Calculated properties

According to r²SCAN, the point defect P(Se) (next to 4 Cd) in MgCd2Se3 (magnesium cadmium selenide) (#156) (1 in 12) (remark: doubtful: the moment doesn't fit the electron count, so bands are partly filled on this k-mesh) has a net spin moment of the cell of 0.777 μB and a largest spin moment on one atom of 0.185 μB.
At the r²SCAN level, the point defect Ti(Y) in LiYS2 (lithium yttrium sulfide) (#166) (25% Ti) shows a net spin moment of the cell of 1 μB and a largest spin moment on one atom of 0.756 μB.
According to PBEsol, the point defect Ti(Sc) in MgScSe2I (#119) (1 in 5) has a net spin moment of the cell of 0.998 μB and a largest spin moment on one atom of 0.748 μB.
At the PBE level, Nb substituting for Zr (4-fold site) in Zr3GeO8 (I-42m) (1 in 6) shows a net spin moment of the cell of 1 μB.
At the AM05 level, the neutral point defect H(i) in spinel cobalt(II,III) oxide (28-atom cell) (remark: doubtful) shows a net spin moment of the cell of 0.977 μB and a largest spin moment on one atom of 2.107 μB.
According to TPSS, the point defect Cl(O) (site 1 of 2) in potassium peroxide (KO) (#189) (1 in 18) has a net spin moment of the cell of 1 μB and a largest spin moment on one atom of 0.256 μB.
According to PBE, the neutral point defect V(S) in B1 lead sulfide (32-atom cell) (remark: doubtful: the moment doesn't fit the electron count, so bands are partly filled on this k-mesh) has a net spin moment of the cell of 0.750 μB and a largest spin moment on one atom of 0.031 μB.
At the PBE level, the point defect N(O) (next to 4 La) in pyrochlore lanthanum hafnate (#227) (1 in 28) shows a net spin moment of the cell of 1 μB and a largest spin moment on one atom of 0.577 μB.
At the mBJ level, the neutral point defect V(Sb) in Al3SbP2 (#9) (36-atom cell) (remark: doubtful) shows a net spin moment of the cell of 0.000 μB and a largest spin moment on one atom of 0.000 μB.
At the r²SCAN level, the neutral point defect V(Mn) in sodium manganese dioxide (NaMnO2) (#2) (32-atom cell) shows a net spin moment of the cell of 5 μB and a largest spin moment on one atom of 3.629 μB.
At the PBEsol level, the point defect Pb(Ga) in gallium phosphide (GaP) (#156) (1 in 18) (remark: doubtful) shows a net spin moment of the cell of 0.497 μB and a largest spin moment on one atom of 0.041 μB.
According to optB88-vdW, the neutral point defect H(i) in sodium arsenide (Na3As) (#194) (24-atom cell) (remark: doubtful: the moment doesn't fit the electron count, so bands are partly filled on this k-mesh) has a net spin moment of the cell of 0.535 μB and a largest spin moment on one atom of 0.083 μB.
According to PBE, the neutral point defect V(Ge) (site 6 of 8) in SnSi3Ge4 (#8) (48-atom cell) (remark: doubtful: the moment doesn't fit the electron count, so bands are partly filled on this k-mesh) has a net spin moment of the cell of 1.006 μB and a largest spin moment on one atom of 0.067 μB.
According to PBEsol, Cd substituting for Ga in InGaZnO4 (R3m) (1 in 4) has a net spin moment of the cell of 0.944 μB and a largest spin moment on one atom of 0.192 μB.
At the RPBE+D3 level, the neutral point defect V(P) (site 1 of 3) in Ga5AlP3As3 (#6) (24-atom cell) (remark: doubtful: the moment doesn't fit the electron count, so bands are partly filled on this k-mesh) shows a net spin moment of the cell of 0.778 μB and a largest spin moment on one atom of 0.077 μB.
According to PBEsol, Au substituting for Pt in Cs2PtC2 (P-3m1) (1 in 6) (remark: doubtful: the moment doesn't fit the electron count, so bands are partly filled on this k-mesh) has a net spin moment of the cell of 0.778 μB and a largest spin moment on one atom of 0.023 μB.
At the LDA level, the point defect P(Te) (site 2 of 3) in bismuth monotelluride (BiTe) (#164) (1 in 18) (remark: doubtful) shows a net spin moment of the cell of 0.235 μB and a largest spin moment on one atom of 0.025 μB.
At the r²SCAN level, the point defect Cd(Sc) (6-fold site) in ScGaO3 (scandium gallium oxide) (#8) (1 in 6) shows a net spin moment of the cell of 1 μB and a largest spin moment on one atom of 0.226 μB.
According to PBE, the neutral point defect V(O) (next to 3 Mg and 1 Ti) in inverse spinel magnesium orthotitanate (#74) (28-atom cell) (remark: doubtful: the moment doesn't fit the electron count, so bands are partly filled on this k-mesh) has a net spin moment of the cell of 1.481 μB and a largest spin moment on one atom of 0.201 μB.
At the LDA level, the neutral point defect V(S) (next to 3 Zr) in ZrSnS4 (zirconium tin sulfide) (#164) (24-atom cell) (remark: doubtful) shows a net spin moment of the cell of 0.440 μB and a largest spin moment on one atom of 0.133 μB.
According to PBEsol, the neutral point defect V(Al) (4-fold site) in a sheet of H2Al2SO3 (32-atom cell) has a net spin moment of the cell of 1 μB and a largest spin moment on one atom of 0.072 μB.
At the r²SCAN level, a neutral Hf vacancy in CdHfO3 (R3c) (70-atom cell) shows a net spin moment of the cell of 4 μB and a largest spin moment on one atom of 0.492 μB.
According to LDA, a neutral Si vacancy (site 2 of 2) in GeSi5N8 (I-4) (56-atom cell) has a net spin moment of the cell of 4 μB and a largest spin moment on one atom of 0.338 μB.
According to PBEsol+D3(BJ), the point defect Sb(Se) in In2SeS (#187) (25% Sb) (remark: doubtful) has a net spin moment of the cell of 0.306 μB and a largest spin moment on one atom of 0.110 μB.
At the PBE level, the neutral point defect V(Al) in Sc2GaAlO6 (scandium gallium aluminum oxide) (#146) (40-atom cell) shows a net spin moment of the cell of 3 μB and a largest spin moment on one atom of 0.424 μB.
According to HSE03, the point defect Se(P) (4-fold site) in FeTi2P2Cl2 (#1) (1 in 8) has a net spin moment of the cell of 7.088 μB and a largest spin moment on one atom of 2.714 μB.
At the LDA level, a neutral K vacancy in K2PtH6 (Fm-3m) (36-atom cell) shows a net spin moment of the cell of 1 μB and a largest spin moment on one atom of 0.022 μB.
At the PBEsol+D3 level, the point defect Cl(S) (site 1 of 2) in Ga2SeS (#160) (1 in 8) (remark: doubtful: the moment doesn't fit the electron count, so bands are partly filled on this k-mesh) shows a net spin moment of the cell of 0.595 μB and a largest spin moment on one atom of 0.033 μB.
According to LDA, N substituting for O (site 2 of 4) in BaSrRu2O6 (Amm2) (1 in 18) (remark: doubtful) has a net spin moment of the cell of 0.002 μB.
According to PBE+D4, the neutral point defect Cl(i) in bismuth tellurochloride (BiTeCl) (#186) (under +1.6% of biaxial strain in the (0001) plane (on the ordered crystal's own axes), 24-atom cell) (remark: doubtful: the moment doesn't fit the electron count, so bands are partly filled on this k-mesh) has a net spin moment of the cell of 0.553 μB and a largest spin moment on one atom of 0.139 μB.
At the PBE level, the point defect Ni(Zn) (site 2 of 4) in MgZn2O3 (magnesium zinc oxide) (#8) (1 in 12) shows a net spin moment of the cell of 2 μB and a largest spin moment on one atom of 1.505 μB.
According to rSCAN, In substituting for Si in GeSi2N4 (I-42d) (25% In) has a net spin moment of the cell of 1 μB and a largest spin moment on one atom of 0.196 μB.